DFT results

Within rev-vdW-DF2, AlH2Cp adsorbed on Al/Cu-terminated θ-CuAl2(101) is found to have a shortest Al–Cu bond length between adsorbate and surface of 2.37 Å, a shortest adsorbate-surface Al-Al bond length of 2.79 Å, a shortest C–Al bond length between adsorbate and surface of 2.42 Å, a shortest H–Al bond length between adsorbate and surface of 1.77 Å, a d_max(Al-C) within the adsorbate of 2.55 Å and a largest C-C bond length inside the adsorbate of 1.44 Å.